Calculated properties

A (211) slab of cubic TiW3 (Fm-3m) was studied in r²SCAN, where its E_surf equals 3.37 J m⁻².
Within r²SCAN, a (101) slab of orthorhombic Ni8ZnSi2 (Immm) (no spin) is found to have an E_surf of 2.32 J m⁻².
A (312) slab of tetragonal Ta2Ga (I4/mcm) was studied in r²SCAN, where its E_surf equals 2.64 J m⁻².
A (101) slab of monoclinic Rh4GeAs3 (Pm) was studied in r²SCAN, where its E_surf equals 1.21 J m⁻².